First-principles data

Formula  System  Theory  Remark  Result
non-crystalline In–Ga–Zn oxide with [In]:[Ga]:[Zn] = 10:1:1  O atom (bonded to 4 In; 3.77 Å from the defect) at an O vacancy with one H 2.5 Å away (charge -1; as H on metal; the missing O was bonded to 2 In and 1 Ga; the metals nearest to the vacant site are In at 1.4 Å, Ga at 1.6 Å, In at 2.2 Å, In at 3.2 Å and In at 3.5 Å)  LAK on r2SCAN geometries  such values missed their lab check; a learned potential made the glass; metals trap two of the electrons, and in HSE06 such forms are almost never as stable as charge +1  C_Q(¹⁷O) 0.98 MHz
amorphous In-Ga-Zn oxide (In:Ga:Zn = 3:1:1)  O atom (bonded to 1 In, 1 Ga and 2 Zn; 3.15 Å from the defect) at an O vacancy with one H 3.4 Å away (charge -1; as H on metal; the missing O was bonded to 2 In, 1 Ga and 1 Zn; the metals nearest to the vacant site are In at 1.9 Å, In at 1.9 Å, In at 2.5 Å, Zn at 2.5 Å and Ga at 3.3 Å)  LAK on r2SCAN geometries  such values missed their lab check; a learned potential made the glass; metals trap two of the electrons, and in HSE06 such forms are almost never as stable as charge +1  C_Q(¹⁷O) 2.30 MHz
non-crystalline In–Ga–Zn oxide with [In]:[Ga]:[Zn] = 5:1:6  O atom (neighbours Ga at 1.92 Å (which has 5 O), Zn at 2.02 Å (4 O), In at 2.20 Å (4 O), In at 2.21 Å (6 O); 3.21 Å from the defect) at an O vacancy holding one H (charge -1; as H on metal; the missing O was bonded to 2 In and 2 Zn; nearest metals Zn at 1.8 Å, In at 1.9 Å, In at 1.9 Å, Zn at 2.5 Å and Zn at 3.1 Å)  LAK on r2SCAN geometries  such values missed their lab check; a learned potential made the glass; the structure isn't a minimum in HSE06; metals trap two of the electrons, and in HSE06 such forms are almost never as stable as charge +1  C_Q(¹⁷O) -1.75 MHz; quadrupolar asymmetry parameter η_Q 0.14
amorphous Ga-Zn oxide (Ga:Zn = 5:1)  O atom (bonded to 3 Ga; 2.83 Å from the defect) at an O vacancy holding one H (charge -1; as H on metal; the missing O was bonded to 3 Ga; nearest metals Ga at 1.6 Å, Ga at 1.7 Å, Ga at 2.2 Å, Ga at 3.2 Å and Ga at 3.3 Å)  LAK on r2SCAN geometries  such values missed their lab check; a learned potential made the glass; metals trap two of the electrons  C_Q(¹⁷O) 5.73 MHz
non-crystalline In–Ga–Zn oxide with [In]:[Ga]:[Zn] = 1:4:1  O atom (bonded to 1 In and 2 Ga; 3.06 Å from the defect) at an O vacancy holding two H (charge 0; as two H on metals; the missing O was bonded to 2 Ga and 1 Zn; nearest metals Ga at 1.8 Å, Ga at 2.4 Å, Zn at 2.6 Å, Ga at 3.0 Å and Ga at 3.6 Å)  HSE06 on r2SCAN geometries  such values missed their lab check; a learned potential made the glass; includes a lasting rearrangement of the glass  C_Q(¹⁷O) 5.13 MHz
amorphous In-Zn oxide (In:Zn = 2:1)  O atom (bonded to 4 In; 2.82 Å from the defect) at an O vacancy with one H 3.1 Å away (charge -1; as H on metal; the missing O was bonded to 3 In; the metals nearest to the vacant site are In at 1.5 Å, In at 2.1 Å, In at 2.4 Å, Zn at 2.4 Å and In at 3.6 Å)  HSE06 on r2SCAN geometries  such values missed their lab check; a learned potential made the glass; it may ionize in a larger cell; metals trap two of the electrons, and in HSE06 such forms are almost never as stable as charge +1; includes a lasting rearrangement of the glass  C_Q(¹⁷O) 1.87 MHz
amorphous In-Ga-Zn oxide (In:Ga:Zn = 1:1:2)  O atom (bonded to 1 In and 2 Zn; 3.14 Å from the defect) at interstitial H (charge +1; as a hydroxyl; nearest metals Ga at 2.5 Å, In at 2.7 Å, Zn at 2.7 Å, Zn at 2.7 Å and Zn at 2.9 Å)  HSE06 on r2SCAN geometries  such values missed their lab check; a learned potential made the glass; the sign means little, as η is near 1  C_Q(¹⁷O) -4.22 MHz
In₂O₃ (amorphous)  O atom (bonded to 4 In at 2.07 to 2.17 Å), defect-free, melt-quenched sample 5  r2SCAN meta-GGA  such values missed their lab check; a learned potential made the glass  C_Q(¹⁷O) 2.22 MHz; quadrupolar asymmetry parameter η_Q 0.09
amorphous In-Ga-Zn oxide (In:Ga:Zn = 2:1:2)  O atom (bonded to 3 In and 1 Zn; 2.56 Å from the defect) at interstitial H (charge -1; as H on metal; nearest metals Zn at 1.6 Å, In at 2.1 Å, In at 2.6 Å, In at 3.0 Å and In at 3.4 Å)  LAK on r2SCAN geometries  such values missed their lab check; a learned potential made the glass; usually not the lowest form at this charge  C_Q(¹⁷O) -2.91 MHz
non-crystalline InGaZnO₄ formed by cooling at 270 kelvin per picosecond  O atom (bonded to 1 In, 1 Ga and 1 Zn; 3.22 Å from the defect) at an O vacancy with one H 2.1 Å away (charge -1; as H on metal; the missing O was bonded to 1 Ga and 3 Zn; the metals nearest to the vacant site are Ga at 1.7 Å, Zn at 1.8 Å, Zn at 2.0 Å, Zn at 2.6 Å and Zn at 2.7 Å)  LAK on r2SCAN geometries  such values missed their lab check; a learned potential made the glass; it may ionize in a larger cell; metals trap two of the electrons, and in HSE06 such forms are almost never as stable as charge +1; includes a lasting rearrangement of the glass  C_Q(¹⁷O) 3.86 MHz
amorphous Ga-Zn oxide (Ga:Zn = 2:1)  O atom (bonded to 2 Ga and 1 Zn; 3.51 Å from the defect) at interstitial H (charge +1; as a hydroxyl; nearest metals Zn at 2.4 Å, Ga at 2.5 Å, Ga at 2.8 Å, Ga at 2.8 Å and Ga at 2.9 Å)  HSE06 on r2SCAN geometries  such values missed their lab check; a learned potential made the glass; includes a lasting rearrangement of the glass  C_Q(¹⁷O) 2.30 MHz
non-crystalline In–Ga–Zn oxide with [In]:[Ga]:[Zn] = 2:3:1  O atom (bonded to 2 In and 1 Ga at 1.86 to 2.11 Å), defect-free, melt-quenched sample 6  HSE06 on r2SCAN geometries  such values missed their lab check; a learned potential made the glass  C_Q(¹⁷O) 4.82 MHz
a-In-Zn-O (cation ratio In:Zn = 1:2)  O atom (bonded to 2 In and 2 Zn at 2.01 to 2.23 Å), defect-free, melt-quenched sample 4  HSE06 on r2SCAN geometries  such values missed their lab check; a learned potential made the glass  C_Q(¹⁷O) -2.50 MHz
a-In-Ga-O (cation ratio In:Ga = 1:2)  O atom (bonded to 2 In and 2 Ga; 2.82 Å from the defect) at interstitial H (charge +1; as a hydroxyl; nearest metals Ga at 2.4 Å, In at 2.6 Å, Ga at 3.1 Å, Ga at 3.2 Å and In at 3.2 Å)  LAK on r2SCAN geometries  such values missed their lab check; a learned potential made the glass; includes a lasting rearrangement of the glass  C_Q(¹⁷O) 1.74 MHz
non-crystalline In–Ga–Zn oxide with [In]:[Ga]:[Zn] = 3:2:1  O atom (bonded to 1 In and 2 Ga; 3.90 Å from the defect) at interstitial H (charge -1; as H on metal; nearest metals In at 1.8 Å, In at 1.9 Å, Ga at 2.9 Å, Ga at 3.0 Å and Ga at 3.1 Å)  r2SCAN meta-GGA  such values missed their lab check; a learned potential made the glass; usually not the lowest form at this charge; includes a lasting rearrangement of the glass; the sign means little, as η is near 1  C_Q(¹⁷O) 4.69 MHz; quadrupolar asymmetry parameter η_Q 0.95
amorphous In-Zn oxide (In:Zn = 5:1)  O atom (bonded to 3 In; 3.89 Å from the defect) at an O vacancy holding two H (charge 0; as two H on metals; the missing O was bonded to 3 In; nearest metals In at 2.0 Å, In at 2.3 Å, In at 2.5 Å, Zn at 2.9 Å and In at 3.4 Å)  r2SCAN meta-GGA  such values missed their lab check; a learned potential made the glass  C_Q(¹⁷O) 5.33 MHz; quadrupolar asymmetry parameter η_Q 0.24